AgAs2 (space group P21/c) by r²SCAN → bulk modulus B 56 GPa
HfNiP (space group Pnma) by r²SCAN → bulk modulus B 202 GPa
Y3Pt2Al9 (space group Immm) by r²SCAN → bulk modulus B 95 GPa
HfIr2Cu (space group P4/mmm) by r²SCAN → bulk modulus B 245 GPa
ZrCrCo (space group Amm2) by r²SCAN → bulk modulus B 110 GPa
Ba3Ag2Te4 (space group C2/m) by r²SCAN+rVV10 → bulk modulus B 36 GPa
Y5Ge2Sb (space group I4/mcm) by r²SCAN → bulk modulus B 65 GPa
Pt4AgZn5 (space group P4/mmm) by r²SCAN → bulk modulus B 165 GPa
SrYRh2In4 (space group Amm2) by r²SCAN → bulk modulus B 78 GPa
In2AlP3 (space group I-4m2) by r²SCAN → bulk modulus B 75 GPa
Pd2BiSb (space group P-6m2) by r²SCAN → bulk modulus B 107 GPa
Mg4AlB10 (space group P6/mmm) by r²SCAN → bulk modulus B 162 GPa